Computed values

[r2SCAN+rVV10] R-3m RbNdSe2(0001) on a F-43m AlP(111)A substrate, fit 2: work of separation (WoS) = 0.196 J/m2, minimum atom–atom distance between film and substrate = 3.35 Å, interface dipole (ID) = -0.969 eV
[r2SCAN+rVV10] Cr(110) on a HfO2(111) (baddeleyite type) substrate (remark: this method failed a lab check: a work of adhesion's change between two substrates): interfacial cleavage energy = 1.84 J/m2, interfacial work of adhesion (bounded above by 2γ of the metal) = 1.84 J/m2, equilibrium wetting angle θeq = 114 degrees